Calculations on CoFePt2 (space group I-4m2) with DFT-PBEsol (remark: not the ground state) yield a lowest optical phonon frequency at Γ (imaginary shown as negative) of 145.3 cm-1.